Simulation summary

the reactant complex of the gas-phase ligand exchange WH2Cl3 + AlH3 → WH3Cl2 + AlH2Cl, doublet / ωB97X-D3(BJ) / W-Al distance (additional bond between the two reactants): 2.71 Å / W-Al Mayer bond order (additional bond between the two reactants): 0.48 / H-Al distance (additional bond between the two reactants): 1.80 Å / H-Al Mayer bond order (additional bond between the two reactants): 0.33 / total Hirshfeld charge on the first reactant's atoms: -0.01 e / net spin population on the first reactant's atoms: 0.97
monoclinic ZrO2(001) hydroxylated to 7.5 bridged OH groups/nm², surface Zr atom (bonded to 6 O, and to N of the adsorbate; 1.0 Å below the adsorbate-free surface's top heavy atom) beside the adsorbed product of the step O-H* + Zr(NMe2)4 → O-Zr(NMe2)3* + HNMe2, adsorption density 0.93 nm⁻² / HSE06 ΔSCF on r2SCAN+rVV10 geometries (remark: its lab check passed, but had no case like this; its calibration, in a metal, may not carry over; the product may have lower forms; less sure for a transition metal in a compound) / core-level Zr 3d5/2 binding energy (from the vacuum level of the adsorbate-free surface, calibrated to one measured line): 186.55 eV
a-InGaZnO4 obtained at a quenching rate of 3 K ps⁻¹, In atom (bonded to 5 O; 3.98 Å from the defect) at an O vacancy with one H 2.1 Å away (charge -1; as H on metal; the missing O was bonded to 2 In, 1 Ga and 1 Zn; the metals nearest to the vacant site are In at 1.3 Å, In at 2.1 Å, Ga at 2.3 Å, Zn at 2.7 Å and Ga at 3.4 Å) / r²SCAN (remark: not checked against measurements; a learned potential made the glass; metals trap two of the electrons, and in HSE06 such forms are almost never as stable as charge +1; without the cell's charged background, about 0.2 eV higher per unit of positive charge; with the core hole its sign may differ) / initial-state In 1s binding-energy shift (relative to its element's mean in the defect-free film): -0.12 eV / initial-state In 1s binding-energy shift (relative to the same atom without the defect): 0.12 eV
o-hafnium oxide (Pca21), N dopant on an O site, 4-coordinate O site, mean O–Hf bond length 2.18 Å, spin-only moments 1 μB (charge 0) and 0 μB (charge -1), charge 0 in a higher-lying local minimum / DD-r2SCAN (remark: such values missed their lab check) / vertical emission energy if radiative (electron capture at charge 0): 3.47 eV / vertical photoionization energy (electron release from charge -1): 6.03 eV / vertical emission energy if radiative (hole capture at charge -1): 0.85 eV / vertical photoionization energy (hole release from charge 0): 3.41 eV
reaction TiCpCl3* → TiCl3* + (Cp)* on Al-terminated γ-TiAl(110) precovered with 6.6 H per nm², lateral cell area: 1.37 nm² / optB88-vdW//rev-vdW-DF2 (remark: the same calculation in rev-vdW-DF2 missed its lab check on clean surfaces' barriers; counts from the reactant's rearranged layer; the top may be too high, as its layer is in a higher form than the reactant's; DFT didn't follow the whole path) / energy of the transition state relative to the gas-phase reactant: -0.86 eV
alpha-quartz germanium dioxide, Hf–P complex (Hf_{Ge}–P_{Ge}), C1 geometry, q = +1 / HSE06 at r2SCAN's lattice / mean distance from P to 4 O neighbours (for the defect's P): 1.534 Å
O vacancy with added Cl near the amorphous HfO2/amorphous SiO2 interface, 1.2 Å into the a-HfO2 from interface 1 / HISS (remark: one site in one model; not checked against measurements) / binding energy (positive if bound) relative to a free Cl atom (charge 0 before and after): 3.73 eV / binding energy (positive if bound) relative to a free Cl atom (Fermi level at the CBM of amorphous HfO2): 4.68 eV
iridium (Fm-3m), randomly distributed Br_Ir substitutional defects, 2.9 defects per 100 lattice sites / PBEsol / density: 22.1 g/cm³ / volume change from the perfect crystal with as many sites (uncertain by 0.5 points or more): 0.9 %
the reaction Al(CH3)3* → Al(CH3)2* + CH3* on Al/Rh-terminated RhAl(110) precovered with 7.9 CH3 per nm², 1.01 nm² cell / harmonic transition-state theory on optB88-vdW//rev-vdW-DF2 (remark: the same calculation in rev-vdW-DF2 missed its lab check on clean surfaces' barriers; an adsorbed state may be short-lived; the barrier may be too high, as the path starts above the reactants' lowest state) / log10 of the forward rate constant in s⁻¹ (200 °C): -10.3 / log10 of the forward rate constant in s⁻¹ (300 °C): -6.9 / log10 of the forward rate constant in s⁻¹ (400 °C): -4.5
Ta4N5 (I4/m), H interstitial, at 1 bar H2, assuming no compound formation / PBEsol on rescaled r2SCAN geometries (remark: not checked against measurements) / log10 of the solubility in H atoms per host atom (100 °C): -20.4 / log10 of the solubility in H atoms per host atom (400 °C): -13.0 / log10 of the solubility in H atoms per host atom (800 °C): -9.6
B-Nb2O5 (C2/c), Ni on Nb's site / G0W0 from r2SCAN + r2SCAN relaxation energies (remark: less sure for a partly filled d or f shell; a charge may not be stable; the host's gap is unsure; not converged with the cell's size; not checked against measurements) / transition level above valence band (+1/0): 1.33 eV / transition level above valence band (0/-1): 1.11 eV / transition level above valence band (-1/-2): 1.75 eV
diffusion of the pair of substitutional Mg and a vacancy on Al sites along the Σ5 (310)[001] symmetric tilt grain boundary in L12 Al3Sc / PBEsol (remark: not checked against measurements) / migration barrier (along [001]): 1.32 eV / migration barrier (along [1-30]): 2.19 eV / migration barrier in the easiest direction minus the bulk's: 0.30 eV / migration barrier in the easiest direction minus the bulk's, plus the segregation energy: -1.05 eV
LiF(100) surface, ligand transfer F* + SiCl(CH3)3 → Cl* + SiF(CH3)3, which hands Cl to a top Li atom (originally bonded to 5 F), A = 1.18 nm² per surface cell / HSE06-D3(BJ)//r2SCAN+rVV10 (remark: not checked against measurements) / adsorption energy before reaction (negative if bound): -0.59 eV / reaction energy (from the separated reactants to the adsorbed products, before desorption): 0.17 eV / reaction energy (from the separated reactants to the separated products, in the surface's lowest form found): -0.20 eV
In2O3 with an amorphous structure, H atom (of a hydroxyl; nearest O at 0.967 and 2.26 Å; its O has In at 2.28 Å (which has 7 O), In at 2.35 Å (6 O), In at 2.58 Å (4 O)) at interstitial H (charge -1; as a hydroxyl; nearest metals In at 2.6 Å, In at 2.7 Å, In at 2.7 Å, In at 2.9 Å and In at 2.9 Å) / HSE06 on r2SCAN geometries (remark: such values missed their lab check, which had only other elements; a learned potential made the glass; metals trap two of the electrons, and in HSE06 such forms are almost never as stable as charge +1; includes a lasting rearrangement of the glass) / quadrupole coupling C_Q of ²H: 0.303 MHz / field-gradient asymmetry η: 0.03
InAlP2 (space group P-4m2) in which Sn replaces 3.12% of the In atoms (3.4×10²⁰ cm⁻³), ordered alloy phase, periodic dopants in the neutral charge state, undoped r2SCAN lattice vectors, spin-orbit effects omitted / r²SCAN (remark: not checked against measurements; its carriers are neither clearly free nor bound) / band velocity relative to the undoped band's (corrected for the array's band folding, conduction band, at the level that one electron per dopant would reach): 0.95 / spectral weight kept by the unfolded band (conduction band, at the level that one electron per dopant would reach): 67 % / share of the band on Sn (conduction band, at the level that one electron per dopant would reach): 12 % / share of the band on the replaced atom before doping (conduction band, at the level that one electron per dopant would reach): 1.4 %
O vacancy with added S near the amorphous La2O3/amorphous SiO2 interface, 1.8 Å into the a-La2O3 from interface 1 / HSE06 (remark: one site in one model; a broken-symmetry spin state; its depth differs with its charge) / net spin moment (charge state -2): 0.00 μB / length of the S atom's shortest bond, to La (charge state -2): 2.924 Å / intrinsic atomic orbital (IAO) charge of the S atom (charge state -2): -0.59 e / largest Hirshfeld spin of one atom, on La (charge state -2): -0.29 μB